DFT results

With DFT-HSE06, we obtain for a vacancy of Sb in zinc-blende GaSb (space group F-43m) (net spin 0 μB at charge +1 and 1 μB at charge 0) (remark: one charge is never the lowest (negative U)) a mass-weighted lattice relaxation ΔQ between the +1 and 0 charge states of 6.90 amu^½ Å and a maximum atomic displacement between charge states +1 and 0 of 0.73 angstrom. Calculations on N2 on Al/Co-terminated CoAl(110) with 5.5 preadsorbed Al(CH3) per nm² (A = 0.91 nm²) with optB88-vdW//rev-vdW-DF2 (remark: the same calculation in rev-vdW-DF2 missed its lab check on clean surfaces) yield an adsorption energy E_ads (negative = bound) of -0.93 eV and an adsorption energy difference from the bare surface (positive if weaker) of -0.02 eV. Calculations on a defect pair of Hf-site Ti and a missing O atom in hafnon (HfSiO4) (charge -2, spin 1, about Cs symmetry, nucleus: O with 1 Si at 1.61 Å, 1 Hf at 2.06 Å and 1 Ti at 2.27 Å, 2.27 Å from the atom with the most spin, mean of 2 alike) with PBEsol on HSE06 geometries yield a Fermi contact hyperfine coupling a_iso of ¹⁷O of -1.08 MHz, a uniaxial hyperfine constant b of the oxygen-17 nucleus (A∥ = a + 2b) of -1.39 MHz, a ¹⁷O quadrupole coupling constant of -2.85 MHz and an atomic spin population (Voronoi partitioning) of 0.030 electrons. Calculations on one Cl atom captured by the Rh monovacancy in orthorhombic RhSi (space group No. 62) (Cl adjacent to 4 Si and 1 Rh) with DFT-r2SCAN (remark: not checked against measurements) yield an interstitial Cl–vacancy binding energy without zero-point correction (positive = attractive) of 3.78 eV and an interstitial Cl–vacancy binding energy including zero-point energy (positive = attractive) of 3.78 eV.